KLuMnWO$_6$ (space group #4); r2SCAN+U; mass per unit volume: 7.33 g cm⁻³; energy relative to competing phases: 25 meV per atom